MnP-type MoAs (space group #62), (100) face, 6.1 Å thick film
functional: r²SCAN
density of states within about 0.2 eV of the Fermi energy: 0.719 states/eV per atom

TiTaGe2Si2 (space group C2), (100) surface, 8.5 Å film
functional: GGA-PBEsol
density of states within about 0.2 eV of the Fermi energy: 0.595 states/eV per atom